{"compound": "tetragonal Ga4CO4", "space_group": "No. 82", "method": "HSE06 hybrid DFT", "formation enthalpy [eV per atom]": -1.39}
{"compound": "cubic CaBa", "space_group": "No. 227", "method": "HISS+SOC", "calculated VBM–CBM gap [eV]": 0.00}
{"compound": "trigonal CrInCaF6", "space_group": "No. 149", "system": "fixed CaInVF6 cell", "method": "DFT-LDA", "calculated VBM–CBM gap [eV]": 1.72}
{"compound": "tetragonal WTiK2N4", "space_group": "No. 82", "method": "DFT (PBEsol)", "bulk elastic modulus [GPa]": 59}